At the DFT (r2SCAN) level, La12Ni6Bi in Im-3 shows an ε2 at 0.5 eV excluding the intraband (Drude) term of 75, an ε2 at 0.75 eV excluding the intraband (Drude) term of 53, an ε2 at 1 eV excluding the intraband (Drude) term of 42, an ε2 at 1.25 eV excluding the intraband (Drude) term of 33, an ε2 at 1.5 eV excluding the intraband (Drude) term of 24 and an ε2 at 2 eV excluding the intraband (Drude) term of 16.
At the DFT (r2SCAN) level, Al2Mg2Zn15 in No. 166 shows an ε2 at 3 eV excluding the intraband (Drude) term of 12 and an ε2 at 5 eV excluding the intraband (Drude) term of 2.0.